Y2Bi2PCl (P3m1) was studied in r²SCAN+D3(BJ), where its density of electronic states g(E) within roughly 0.4 eV on either side of the Fermi level equals 0.627 states/eV per atom.

Within PBE, Cu3PO4F3 (R3) (at the lattice parameters of Sn3PO4F3) is found to have a density of electronic states g(E) within roughly 0.4 eV on either side of the Fermi level of 0.515 states/eV per atom.

AgCu5Al6 (Pmmm) was studied in r²SCAN+SOC, where its density of electronic states g(E) within roughly 0.4 eV on either side of the Fermi level equals 0.253 states/eV per atom.

Within vdW-DF-C09, Ni3Sn2 (Pnma) (+2% biaxial strain in the (001) plane) is found to have a density of electronic states g(E) within roughly 0.4 eV on either side of the Fermi level of 0.566 states/eV per atom.

Within r²SCAN, Au2CuSn3 (P-3m1) (+1.5% uniaxial deformation along [0001]) is found to have a density of electronic states g(E) within roughly 0.4 eV on either side of the Fermi level of 0.335 states/eV per atom, a strain-induced change in total energy of 1.940 meV atom⁻¹ and an axial stress under uniaxial loading (tensile positive) of 1.862 GPa.

B4Ge (R-3m) was studied in PBE, where its density of electronic states g(E) within roughly 0.4 eV on either side of the Fermi level equals 0.043 states/eV per atom.

Within LDA, Ag12Sn3Sb (Pmm2) (-4.5% uniaxial deformation along [100]) is found to have a density of electronic states g(E) within roughly 0.4 eV on either side of the Fermi level of 0.260 states/eV per atom.

TaNbW2S8 (P1) ((100) plane strained biaxially by -3%) was studied in PBE+D3(BJ) (remark: doubtful: it relaxed to a cell whose proportions differ from the given one's by over 8%), where its density of electronic states g(E) within roughly 0.4 eV on either side of the Fermi level equals 0.433 states/eV per atom, its strain-induced change in total energy equals 28.37 meV atom⁻¹ and its half-trace of the in-plane stress tensor (compression negative) equals -8.684 GPa.

NbW2CN2 (P3m1) (8 GPa) was studied in r²SCAN, where its density of electronic states g(E) within roughly 0.4 eV on either side of the Fermi level equals 0.495 states/eV per atom.

Within PBEsol, NiMn (P4/mmm) (+0.75% uniaxial strain along [001]) (remark: doubtful) is found to have a density of electronic states g(E) within roughly 0.4 eV on either side of the Fermi level of 0.949 states/eV per atom.

Within PBEsol, Al4ZrC4 (P-3m1) is found to have a density of electronic states g(E) within roughly 0.4 eV on either side of the Fermi level of 0.124 states/eV per atom.

Pb2Ge2SSe7 (Cm) (at the lattice parameters of Sn2Ge2SSe7) was studied in rev-vdW-DF2, where its density of electronic states g(E) within roughly 0.4 eV on either side of the Fermi level equals 0.470 states/eV per atom.

NbW2MoSe8 (Pmm2) (-1.2% uniaxial strain along [001]) was studied in PBE+D3(BJ) (remark: doubtful: the average over energy may be far from the value at the Fermi level itself, and can even change the other way), where its density of electronic states g(E) within roughly 0.4 eV on either side of the Fermi level equals 0.267 states/eV per atom.

Sn2GeSiS8 (Pmmm) was studied in PBE, where its density of electronic states g(E) within roughly 0.4 eV on either side of the Fermi level equals 0.166 states/eV per atom.

Mo10Ge3Si3 (Fmm2) was studied in PBEsol, where its density of electronic states g(E) within roughly 0.4 eV on either side of the Fermi level equals 0.641 states/eV per atom.

Within WC, Ba4BiAs (Cmcm) ((100) plane strained biaxially by +1.5%) is found to have a density of electronic states g(E) within roughly 0.4 eV on either side of the Fermi level of 0.553 states/eV per atom, a strain-induced change in total energy of 3.891 meV atom⁻¹ and a half-trace of the in-plane stress tensor (compression negative) of 1.020 GPa.

CuGe2Zn3O6 (P4mm) was studied in rSCAN (remark: doubtful), where its density of electronic states g(E) within roughly 0.4 eV on either side of the Fermi level equals 0.140 states/eV per atom.

Sr3Ru2S7 (C2/m) (1 GPa) was studied in r²SCAN, where its density of electronic states g(E) within roughly 0.4 eV on either side of the Fermi level equals 0.510 states/eV per atom.

Within revTPSS, LiLaP2O7 (I-4m2) (on the lattice of LiLaSb2O7) (remark: doubtful) is found to have a density of electronic states g(E) within roughly 0.4 eV on either side of the Fermi level of 0.128 states/eV per atom.

NbMo3S7Se (P3m1) was studied in GFN1-xTB (tight binding) (remark: doubtful: it relaxed to a cell whose proportions differ from the given one's by over 8%), where its density of electronic states g(E) within roughly 0.4 eV on either side of the Fermi level equals 0.259 states/eV per atom.

Si2GeSn (Cm) ((001) plane strained biaxially by -1%) was studied in PBE, where its density of electronic states g(E) within roughly 0.4 eV on either side of the Fermi level equals 0.092 states/eV per atom, its strain-induced change in total energy equals 2.368 meV atom⁻¹ and its half-trace of the in-plane stress tensor (compression negative) equals -1.544 GPa.

MgPdTe4 (P21/c) was studied in PBE, where its density of electronic states g(E) within roughly 0.4 eV on either side of the Fermi level equals 0.458 states/eV per atom.

SnGeBi4Te8 (C2/m) ((001) plane strained biaxially by -2.25%) was studied in r²SCAN+rVV10, where its density of electronic states g(E) within roughly 0.4 eV on either side of the Fermi level equals 0.422 states/eV per atom.

Within PBE, Nb2WVO8 (C2/m) (remark: not the ground state) is found to have a density of electronic states g(E) within roughly 0.4 eV on either side of the Fermi level of 0.547 states/eV per atom, a spin polarisation near the Fermi level of 10.66 % and a maximum site-projected spin moment of 1.469 μB.